DFT results

Within rVV10, VOBr (Pmmn, #59) is found to have an average DOS within approximately ±0.4 eV of the Fermi level of 0.717 states/eV per atom, a spin polarization ratio near the Fermi energy of 99.96 % and a maximum phonon frequency at Γ (simulation cell) of 558.2 cm^-1. Within rMS-RPBEl, Ba4Au2CuAgAs4 (Imm2) is found to have an average DOS within approximately ±0.4 eV of the Fermi level of 0.140 states/eV per atom.